We ran ωB97X-D3(BJ) on gaseous Mo(NH3)⁻ (sextet, in loosely held pieces, anion of: amminemolybdenum) and found that its Mo-N distance is 3.728 Å.